Task: estimate the DFT-HSE06 result for the (11-20) surface of MgPb3S2Se2 (R3m) (6.2 Å film).
Answer: VBM depth below vacuum 4.90 eV

Q: What does HISS give for a sheet of Ga3SeS2 (Cm) (1 layer) (remark: doubtful)?
A: The VBM depth below vacuum is 6.84 eV.

Task: estimate the DFT-r2SCAN result for a slab model of the (110) surface of O2RbSc (~10 Å thick, indexed on the ordered crystal's axes, outermost Rb replaced by Na).
Answer: VBM depth below vacuum 5.04 eV

Task: estimate the DFT-HSE06 result for a monoclinic BiO4V(100) slab (C2, monoclinic) (12.6 Å thick layer).
Answer: VBM depth below vacuum 8.61 eV

Task: estimate the r2SCAN+rVV10 result for a sheet of Sn2NiF6.
Answer: VBM depth below vacuum 7.04 eV

Q: What does DFT (LDA) give for a cubic Cs2F6RbSc(110) slab (Fm-3m, cubic) (9.9 Å thick layer)?
A: The VBM depth below vacuum is 7.17 eV.

Task: estimate the DFT (LDA) result for a CuPt-ordered AsGa2P(11-20) slab (5.9 Å thick layer).
Answer: VBM depth below vacuum 5.38 eV

Task: estimate the MGGAC result for a sheet of Ag2TeI6 (P-31m) (4 layers).
Answer: VBM depth below vacuum 6.31 eV